Computed values

amorphous In-Ga-O with In:Ga = 1:1, In atom (neighbours O at 2.02, 2.11, 2.13, 2.16 and 2.22 Å; nearest metal In at 3.12 Å; 2.3 Å from the defect) at an O vacancy (charge +1; the missing O was bonded to 3 In and 1 Ga; nearest metals Ga at 1.8 Å, In at 2.3 Å, In at 2.6 Å, In at 2.7 Å and Ga at 3.6 Å) | r2SCAN (remark: not checked against measurements; a learned potential made the glass; this method's Ga and In couplings were 30 to 70% too small in two measured radicals; the isotropic part lacks core polarization; this form is never the stable one in HSE06) | a_iso(¹¹⁵In): 211 MHz | smallest-magnitude principal value of the ¹¹⁵In hyperfine tensor: 195 MHz | principal value of A(¹¹⁵In) with the second-largest magnitude: 197 MHz | ¹¹⁵In hyperfine coupling tensor principal component (largest in magnitude): 239 MHz
a free-standing (101) film of 8 cation layers cut from polar orthorhombic (Pca21) HfO2, polar axis c, in-plane lattice relaxed, with areas as cut, bare, faces named by its polarization as cut | PBEsol on r²SCAN+rVV10 geometries (remark: not checked against measurements) | energy of the parent bulk crystal relative to the bulk monoclinic (P21/c) phase: 60.0 meV per cation